Q: What does r2SCAN+rVV10 give for Ag3Hg2In3Te8 (space group P-4)?
A: The net spin moment is 0.00 μB per atom.

Q: What does DFT-r2SCAN give for antiperovskite Ho3InN (remark: 4f moments left out)?
A: The net spin moment is 0.00 μB per atom.